Calculated properties

Formula, Space group, Case, Method, Remark, Result
Fe2CoPt, I4/mmm, -, LDA+SOC, -, mean density of states in a window of roughly ±0.2 eV centred on EF 1.394 states/eV per atom; maximum local spin moment 2.415 μ_B; maximum magnitude of the site-projected orbital moment 0.073 μ_B
NiAs-type VS, P63/mmc, -, HSEsol, -, mean density of states in a window of roughly ±0.2 eV centred on EF 0.556 states/eV per atom; average Fermi velocity 4.548 10⁵ m/s
cubic sodium tungsten fluoride NaWF6, Fm-3m, -, BLYP, "doubtful: the average over energy may be far from the value at the Fermi level itself, and can even change the other way", mean density of states in a window of roughly ±0.2 eV centred on EF 1.902 states/eV per atom
Ge6O, P-31m, -, PBEsol+U, doubtful, mean density of states in a window of roughly ±0.2 eV centred on EF 0.459 states/eV per atom
tetragonal lithium ruthenium lead oxide LiRuPb2O6, I4/m, -, LDA, -, mean density of states in a window of roughly ±0.2 eV centred on EF 0.348 states/eV per atom
NiCu9, Cm, -1% uniaxial strain along [001], PBEsol, -, mean density of states in a window of roughly ±0.2 eV centred on EF 0.381 states/eV per atom; total energy per atom referenced to zero strain 0.540 meV atom⁻¹; uniaxial stress (tension positive) -1.328 GPa
rhombohedral Ir-Co-Ni-Ga compound IrCo2NiGa4, R-3m, -, r2SCAN, -, mean density of states in a window of roughly ±0.2 eV centred on EF 0.245 states/eV per atom; spin polarization near the Fermi level 11.74 %; Voigt–Reuss–Hill shear modulus 77.55 GPa; E_VRH 203.8 GPa; elastic tensor component C11 297.5 GPa; elastic tensor component C12 129.2 GPa
CoNb6, I4/mmm, +0.75% uniaxial strain along [001], WC, -, mean density of states in a window of roughly ±0.2 eV centred on EF 1.089 states/eV per atom
monoclinic InAl2N2Sb, Cm, -, PBEsol, -, mean density of states in a window of roughly ±0.2 eV centred on EF 0.191 states/eV per atom
monoclinic W-Co-Ni-Rh compound W2Co2NiRh, C2, "(001) biaxial strain, ε = -0.8%", r2SCAN, -, mean density of states in a window of roughly ±0.2 eV centred on EF 0.949 states/eV per atom; total energy per atom referenced to zero strain 2.923 meV atom⁻¹; average in-plane stress (tensile positive) -4.709 GPa
MoP, P63/mmc, "+2% biaxial strain in the (0001) plane, other dimensions held", r2SCAN, -, mean density of states in a window of roughly ±0.2 eV centred on EF 0.422 states/eV per atom; average Fermi velocity 5.874 10⁵ m/s; total energy per atom referenced to zero strain 15.56 meV atom⁻¹; average in-plane stress (tensile positive) 8.518 GPa
monoclinic PdGeTe4, P2/m, -, HSE06+D3(BJ), -, mean density of states in a window of roughly ±0.2 eV centred on EF 0.384 states/eV per atom
tetragonal La-Pd-Al compound LaPd5Al4, P4/mmm, -, rev-vdW-DF2, -, mean density of states in a window of roughly ±0.2 eV centred on EF 0.350 states/eV per atom
half-Heusler LiInGe, F-43m, -, PBEsol, -, mean density of states in a window of roughly ±0.2 eV centred on EF 0.041 states/eV per atom; Voigt–Reuss–Hill shear modulus 36.86 GPa; E_VRH 88.50 GPa; elastic tensor component C11 91.63 GPa; elastic tensor component C12 28.04 GPa; elastic tensor component C44 40.69 GPa
orthorhombic MnOBr, Pmmn, -, r2SCAN, -, mean density of states in a window of roughly ±0.2 eV centred on EF 0.329 states/eV per atom; spin polarization near the Fermi level 100 %; maximum local spin moment 3.596 μ_B
hexagonal Sr-Pt-Pb compound SrPtPb, P-6m2, -, WC, -, mean density of states in a window of roughly ±0.2 eV centred on EF 0.542 states/eV per atom; average Fermi velocity 6.239 10⁵ m/s
La2PdNiBi2, P-6m2, -, PBEsol, -, mean density of states in a window of roughly ±0.2 eV centred on EF 0.525 states/eV per atom; Voigt–Reuss–Hill shear modulus 26.09 GPa; E_VRH 70.55 GPa; elastic tensor component C11 135.1 GPa; elastic tensor component C12 103.2 GPa; elastic tensor component C13 49.15 GPa
tetragonal Ti-Ru-Fe compound Ti3Ru2Fe, P4/mmm, P = 12 GPa, rev-vdW-DF2, -, mean density of states in a window of roughly ±0.2 eV centred on EF 0.342 states/eV per atom
NbNi2Al, P4/mmm, -, PBEsol, -, mean density of states in a window of roughly ±0.2 eV centred on EF 0.683 states/eV per atom; Voigt–Reuss–Hill shear modulus 86.74 GPa; E_VRH 226.4 GPa; elastic tensor component C11 270.2 GPa; elastic tensor component C12 147.4 GPa; elastic tensor component C13 159.3 GPa
cubic lead chromium tungsten oxide Pb2CrWO6, Fm-3m, -, PBEsol, -, mean density of states in a window of roughly ±0.2 eV centred on EF 0.201 states/eV per atom; spin polarization near the Fermi level -93.52 %; maximum local spin moment 2.300 μ_B
NiRh3Co4, P4mm, -2.25% uniaxial strain along [110], GAM, -, mean density of states in a window of roughly ±0.2 eV centred on EF 1.230 states/eV per atom; spin polarization near the Fermi level -41.52 %; maximum local spin moment 1.912 μ_B
trigonal Ga2Sb2NP3, P3m1, -, MS2, -, mean density of states in a window of roughly ±0.2 eV centred on EF 0.204 states/eV per atom
orthorhombic In4N2PSb, Amm2, -, LAK, -, mean density of states in a window of roughly ±0.2 eV centred on EF 0.131 states/eV per atom
tetragonal silver aluminum tin antimonide Ag4AlSnSb2, P-4m2, at the lattice parameters of Ag4InSnSb2, HSE06, -, mean density of states in a window of roughly ±0.2 eV centred on EF 0.241 states/eV per atom
tetragonal Ta-Ni-Ga compound TaNi6Ga, P4/mmm, -, LDA, -, mean density of states in a window of roughly ±0.2 eV centred on EF 0.207 states/eV per atom
cubic zinc palladium boride Zn2Pd6B, Fm-3m, at the lattice parameters of Mg2Pd6B, rVV10, -, mean density of states in a window of roughly ±0.2 eV centred on EF 0.504 states/eV per atom
trigonal Co-In-Cu compound CoIn4Cu5, P3m1, at the lattice parameters of CoAg4Cu5, LDA, -, mean density of states in a window of roughly ±0.2 eV centred on EF 0.616 states/eV per atom; maximum local spin moment 0.000 μ_B
ZnMnGe, P4/nmm, on the lattice of MgMnGe, LDA, -, mean density of states in a window of roughly ±0.2 eV centred on EF 0.559 states/eV per atom; spin polarization near the Fermi level -25.16 %; maximum local spin moment 2.082 μ_B
tetragonal Sc-Au-In compound ScAuIn5, P4/mmm, uniaxially strained by -3% along [001], LDA, -, mean density of states in a window of roughly ±0.2 eV centred on EF 0.465 states/eV per atom
tetragonal Co-Fe-Al compound CoFeAl, I4mm, -, LDA, -, mean density of states in a window of roughly ±0.2 eV centred on EF 0.683 states/eV per atom; average Fermi velocity 2.906 10⁵ m/s; spin polarization near the Fermi level -29.88 %; maximum local spin moment 1.899 μ_B; magnetocrystalline anisotropy K per atom (K > 0 for an easy axis) 0.118 meV atom⁻¹; MAE per unit volume (positive for easy-axis anisotropy) 1.654 MJ/m³
Cu2CoPbSe4, I-42m, -, PBEsol, -, mean density of states in a window of roughly ±0.2 eV centred on EF 0.652 states/eV per atom; spin polarization near the Fermi level -13.97 %; maximum local spin moment 1.568 μ_B
monoclinic Mo2ReSSe5, Cm, P = 4 GPa, rev-vdW-DF2, -, mean density of states in a window of roughly ±0.2 eV centred on EF 0.414 states/eV per atom